DFT results

adsorbed CH3O on the (0001) surface of cobalt, periodic surface cell of 0.85 square nanometres by RPBE//rev-vdW-DF2 (remark: not checked against measurements; a forced packing, past saturation) -> adlayer energy of formation normalized per adsorbate, 11.8 adsorbates per nm², reference gases CH4, H2O and H2 2.32 eV
an adlayer of OH on Si-terminated IrSi(011) (axes b < a < c), 1.57 nm² cell by RPBE//rev-vdW-DF2 (remark: not checked against measurements; the surface itself rearranges; at best metastable in rev-vdW-DF2) -> ΔEf per adsorbate at 12.7 nm^-2 vs. H2O(g) and H2(g), mean -0.15 eV
adlayer of CN on the Si-terminated (10-12) surface of NbSi2, periodic surface cell of 1.53 square nanometres by rev-vdW-DF2 (remark: not checked against measurements; the surface itself rearranges; at best metastable in rev-vdW-DF2; may be far too high, as forms that rebuild the surface were set aside) -> adlayer energy of formation normalized per adsorbate, 13.0 adsorbates per nm², reference gases CH4, NH3 and H2 2.59 eV
layer of adsorbed C2H5C5H4 on a Mo(110) slab, periodic surface cell of 1.12 square nanometres by RPBE//rev-vdW-DF2 (remark: not checked against measurements) -> ΔEf per adsorbate at 0.9 nm^-2 vs. CH4(g) and H2(g), mean 6.90 eV, ΔEf per adsorbate at 1.8 nm^-2 vs. CH4(g) and H2(g), mean 7.25 eV, ΔEf per adsorbate at 2.7 nm^-2 vs. CH4(g) and H2(g), mean 7.32 eV, ΔEf per adsorbate at 3.6 nm^-2 vs. CH4(g) and H2(g), mean 7.83 eV
an adlayer of atomic Rh on Al/Rh-terminated RhAl(110), 1.01 nm² cell by RPBE//rev-vdW-DF2 (remark: not checked against measurements; lies above a mixture of thinner and denser layers in rev-vdW-DF2) -> E_f per adsorbate at 4.0 nm⁻² (average, referenced to bulk Rh) 0.61 eV, E_f per adsorbate at 5.9 nm⁻² (average, referenced to bulk Rh) 0.60 eV, E_f per adsorbate at 7.9 nm⁻² (average, referenced to bulk Rh) 0.48 eV, E_f per adsorbate at 9.9 nm⁻² (average, referenced to bulk Rh) 0.39 eV, E_f per adsorbate at 11.9 nm⁻² (average, referenced to bulk Rh) 0.31 eV, E_f per adsorbate at 13.8 nm⁻² (average, referenced to bulk Rh) 0.23 eV
an adlayer of acac on Ru(10-15), 1.35 nm² cell, acac: acetylacetonate by optB88-vdW//rev-vdW-DF2 (remark: not checked against measurements; lies above a mixture of thinner and denser layers in rev-vdW-DF2) -> adlayer energy of formation normalized per adsorbate, 3.7 adsorbates per nm², reference gases CH4, H2O and H2 3.72 eV
an adlayer of HfCp on Hf/N-terminated HfN(100), 1.03 nm² cell by rev-vdW-DF2 (remark: not checked against measurements; the program warned about an electronic state) -> E_f per adsorbate at 4.9 nm⁻² (average, referenced to Hf(s), CH4(g) and H2(g)) 4.60 eV
adsorbed layer of C atoms on W(110), periodic surface cell of 1.14 square nanometres by optB88-vdW//rev-vdW-DF2 (remark: the surface itself rearranges; lies above a mixture of thinner and denser layers in rev-vdW-DF2) -> ΔEf per adsorbate at 8.8 nm^-2 vs. CH4(g) and H2(g), mean 1.00 eV, ΔEf per adsorbate at 9.7 nm^-2 vs. CH4(g) and H2(g), mean 1.00 eV
SiH on CoSi(100) with mixed Co/Si termination, periodic surface cell of 1.17 square nanometres by RPBE//rev-vdW-DF2 (remark: not checked against measurements; at best metastable in rev-vdW-DF2) -> ΔEf per adsorbate at 11.1 nm^-2 vs. SiH4(g) and H2(g), mean -0.21 eV
an adlayer of CH3O on Al/Co-terminated CoAl(110), 0.91 nm² cell by rev-vdW-DF2 (remark: not checked against measurements; the surface itself rearranges) -> adlayer energy of formation normalized per adsorbate, 9.9 adsorbates per nm², reference gases CH4, H2O and H2 0.39 eV, adlayer energy of formation normalized per adsorbate, 11.0 adsorbates per nm², reference gases CH4, H2O and H2 0.54 eV
an adlayer of CN on Al-terminated Al3Ti(110), 1.4 nm² cell by rev-vdW-DF2 (remark: not checked against measurements; the surface itself rearranges) -> adlayer energy of formation normalized per adsorbate, 2.9 adsorbates per nm², reference gases CH4, NH3 and H2 1.81 eV, adlayer energy of formation normalized per adsorbate, 4.3 adsorbates per nm², reference gases CH4, NH3 and H2 1.82 eV
overlayer of (CH3)3CN on the Mo/N-terminated (001) surface of β-Mo2N, periodic surface cell of 1.08 square nanometres by optB88-vdW//rev-vdW-DF2 (remark: not checked against measurements; a forced packing, past saturation) -> adlayer energy of formation normalized per adsorbate, 4.6 adsorbates per nm², reference gases CH4, NH3 and H2 2.36 eV, adlayer energy of formation normalized per adsorbate, 5.6 adsorbates per nm², reference gases CH4, NH3 and H2 3.24 eV
adlayer of RhCp on Rh(111), periodic surface cell of 1.01 square nanometres by rev-vdW-DF2 (remark: not checked against measurements) -> E_f per adsorbate at 1.0 nm⁻² (average, referenced to Rh(s), CH4(g) and H2(g)) 5.08 eV, E_f per adsorbate at 2.0 nm⁻² (average, referenced to Rh(s), CH4(g) and H2(g)) 5.11 eV, E_f per adsorbate at 3.0 nm⁻² (average, referenced to Rh(s), CH4(g) and H2(g)) 5.08 eV, E_f per adsorbate at 4.0 nm⁻² (average, referenced to Rh(s), CH4(g) and H2(g)) 5.19 eV
adlayer of CH2CHCH2 on the Si-terminated (111) surface of CoSi2, periodic surface cell of 1.12 square nanometres by r2SCAN+rVV10//rev-vdW-DF2 (remark: not checked against measurements; the surface itself rearranges; a forced packing, past saturation) -> ΔEf per adsorbate at 9.0 nm^-2 vs. CH4(g) and H2(g), mean 3.97 eV
an adlayer of atomic N on Al/Ni-terminated NiAl(110), 0.94 nm² cell by optB88-vdW//rev-vdW-DF2 (remark: not checked against measurements; the surface itself rearranges) -> average formation energy per adsorbate at a coverage of 6.4 nm⁻², relative to gas-phase N2 -0.30 eV, average formation energy per adsorbate at a coverage of 10.7 nm⁻², relative to gas-phase N2 -0.27 eV
Si-terminated tetragonal WSi2(112) with an adlayer of W atoms, periodic surface cell of 1.24 square nanometres by optB88-vdW//rev-vdW-DF2 (remark: not checked against measurements; the surface itself rearranges; at best metastable in rev-vdW-DF2; lies above a mixture of thinner and denser layers in rev-vdW-DF2) -> E_f per adsorbate at 6.4 nm⁻² (average, referenced to bulk W) 1.07 eV
adsorbed CN on the (111) surface of copper, periodic surface cell of 0.9 square nanometres by optB88-vdW//rev-vdW-DF2 (remark: a forced packing, past saturation) -> adlayer energy of formation normalized per adsorbate, 14.4 adsorbates per nm², reference gases CH4, NH3 and H2 3.96 eV
N overlayer of adatoms on Al-terminated Al3Ta(110), periodic surface cell of 1.4 square nanometres by rev-vdW-DF2 (remark: not checked against measurements; the surface itself rearranges; lies above a mixture of thinner and denser layers in rev-vdW-DF2) -> average formation energy per adsorbate at a coverage of 4.3 nm⁻², relative to gas-phase N2 -0.92 eV, average formation energy per adsorbate at a coverage of 6.5 nm⁻², relative to gas-phase N2 -0.89 eV
self-adsorbed atomic Ir on Ir(211), periodic surface cell of 1.09 square nanometres by rev-vdW-DF2 (remark: not checked against measurements; at best metastable in rev-vdW-DF2; lies above a mixture of thinner and denser layers in rev-vdW-DF2) -> E_f per adsorbate at 17.4 nm⁻² (average, referenced to bulk Ir) 0.31 eV
NH2 adlayer on Si-terminated C54-TiSi2(111), periodic surface cell of 1.36 square nanometres by RPBE//rev-vdW-DF2 (remark: not checked against measurements; the surface itself rearranges) -> ΔEf per adsorbate at 2.9 nm^-2 vs. NH3(g) and H2(g), mean -0.30 eV, ΔEf per adsorbate at 5.9 nm^-2 vs. NH3(g) and H2(g), mean -0.27 eV, ΔEf per adsorbate at 10.3 nm^-2 vs. NH3(g) and H2(g), mean -0.04 eV
adsorbed F atoms on the Ru/Si-terminated RuSi(110) facet, CsCl prototype, periodic surface cell of 0.97 square nanometres by rev-vdW-DF2 (remark: not checked against measurements; the surface itself rearranges; at best metastable in rev-vdW-DF2; lies above a mixture of thinner and denser layers in rev-vdW-DF2; may be far too high, as forms that rebuild the surface were set aside) -> average formation energy per adsorbate at a coverage of 14.4 nm⁻², relative to gas-phase F2 -3.17 eV, average formation energy per adsorbate at a coverage of 15.4 nm⁻², relative to gas-phase F2 -3.20 eV
layer of adsorbed H atoms on Ni/Si-terminated NiSi(010) (lattice parameters b < a < c), periodic surface cell of 1.16 square nanometres by RPBE//rev-vdW-DF2 (remark: not checked against measurements; the surface itself rearranges; at best metastable in rev-vdW-DF2; may be far too high, as forms that rebuild the surface were set aside) -> average formation energy per adsorbate at a coverage of 20.8 nm⁻², relative to gas-phase H2 0.07 eV
adlayer of TiCp on Si-terminated TiSi(210) (axes b < c < a), periodic surface cell of 1.95 square nanometres by rev-vdW-DF2 (remark: not checked against measurements) -> E_f per adsorbate at 0.5 nm⁻² (average, referenced to Ti(s), CH4(g) and H2(g)) 4.21 eV, E_f per adsorbate at 1.0 nm⁻² (average, referenced to Ti(s), CH4(g) and H2(g)) 4.14 eV, E_f per adsorbate at 1.5 nm⁻² (average, referenced to Ti(s), CH4(g) and H2(g)) 4.16 eV, E_f per adsorbate at 2.1 nm⁻² (average, referenced to Ti(s), CH4(g) and H2(g)) 4.16 eV, E_f per adsorbate at 2.6 nm⁻² (average, referenced to Ti(s), CH4(g) and H2(g)) 4.16 eV, E_f per adsorbate at 3.1 nm⁻² (average, referenced to Ti(s), CH4(g) and H2(g)) 4.16 eV
Cl overlayer of adatoms on Si-terminated NiSi2(111), periodic surface cell of 1.15 square nanometres by optB88-vdW//rev-vdW-DF2 (remark: not checked against measurements; the surface itself rearranges) -> average formation energy per adsorbate at a coverage of 8.7 nm⁻², relative to gas-phase Cl2 -1.93 eV, average formation energy per adsorbate at a coverage of 9.5 nm⁻², relative to gas-phase Cl2 -1.84 eV, average formation energy per adsorbate at a coverage of 11.3 nm⁻², relative to gas-phase Cl2 -1.69 eV
adlayer of atomic Si on Si-terminated hexagonal MoSi2(10-11), periodic surface cell of 1.07 square nanometres by optB88-vdW//rev-vdW-DF2 (remark: not checked against measurements; lies above a mixture of thinner and denser layers in rev-vdW-DF2) -> ΔEf per adsorbate at 13.1 nm^-2 vs. SiH4(g) and H2(g), mean 0.06 eV
OH* on Ni-terminated δ-Ni2Si(100) (b < a < c), periodic surface cell of 1.05 square nanometres by rev-vdW-DF2 (remark: not checked against measurements) -> ΔEf per adsorbate at 1.0 nm^-2 vs. H2O(g) and H2(g), mean -0.66 eV, ΔEf per adsorbate at 3.8 nm^-2 vs. H2O(g) and H2(g), mean -0.71 eV, ΔEf per adsorbate at 5.7 nm^-2 vs. H2O(g) and H2(g), mean -0.59 eV
adsorbed OH on the (111) surface of platinum, periodic surface cell of 1.29 square nanometres by RPBE//rev-vdW-DF2 (remark: at best metastable in rev-vdW-DF2) -> ΔEf per adsorbate at 7.0 nm^-2 vs. H2O(g) and H2(g), mean 0.92 eV, ΔEf per adsorbate at 15.5 nm^-2 vs. H2O(g) and H2(g), mean 1.13 eV
adlayer of Me-amd on Si-terminated MnP-type RhSi(011) (axes b < a < c), 1.58 nm² cell, Me-amd: N,N'-dimethylacetamidinate by r2SCAN+rVV10//rev-vdW-DF2 (remark: not checked against measurements) -> adlayer energy of formation normalized per adsorbate, 4.4 adsorbates per nm², reference gases CH4, NH3 and H2 4.07 eV
acac-covered Al3Sc(111) with Al/Sc termination, 2.03 nm² cell, acac: acetylacetonate by RPBE//rev-vdW-DF2 (remark: not checked against measurements) -> adlayer energy of formation normalized per adsorbate, 3.9 adsorbates per nm², reference gases CH4, H2O and H2 6.22 eV
adsorbed layer of B atoms on Ni(111), periodic surface cell of 0.85 square nanometres by optB88-vdW//rev-vdW-DF2 (remark: not checked against measurements; the surface itself rearranges; may be far too high, as forms that rebuild the surface were set aside; the thin slab's top layer has slid) -> ΔEf per adsorbate at 15.3 nm^-2 vs. BH3(g) and H2(g), mean -1.06 eV
an adlayer of SiCl on Si-terminated Mo3Si(110), 1.35 nm² cell by r2SCAN+rVV10//rev-vdW-DF2 (remark: not checked against measurements) -> adlayer energy of formation normalized per adsorbate, 9.6 adsorbates per nm², reference gases SiH4, HCl and H2 -1.21 eV, adlayer energy of formation normalized per adsorbate, 11.8 adsorbates per nm², reference gases SiH4, HCl and H2 -0.94 eV
an adlayer of atomic Si on Si-terminated Mo5Si3(110), 1.01 nm² cell by rev-vdW-DF2 (remark: not checked against measurements) -> ΔEf per adsorbate at 1.0 nm^-2 vs. SiH4(g) and H2(g), mean -0.01 eV, ΔEf per adsorbate at 4.0 nm^-2 vs. SiH4(g) and H2(g), mean -0.35 eV, ΔEf per adsorbate at 6.0 nm^-2 vs. SiH4(g) and H2(g), mean -0.36 eV, ΔEf per adsorbate at 8.0 nm^-2 vs. SiH4(g) and H2(g), mean -0.30 eV, ΔEf per adsorbate at 11.9 nm^-2 vs. SiH4(g) and H2(g), mean -0.24 eV, ΔEf per adsorbate at 13.9 nm^-2 vs. SiH4(g) and H2(g), mean -0.20 eV